r2SCAN meta-GGA run on Cu Σ17(410) GB with a loose-site vacancy finished: segregation energy per defect = 0.0693 eV, boundary energy = 1.74 J/m², excess volume = 0.810 Å, specific resistance = 0.2661 fΩ m²